Calculations on ordered Ga0.25Al0.25In0.5As0.5P0.25Sb0.25 [Pm] with GGA-PBEsol yield a compression modulus of 59 GPa.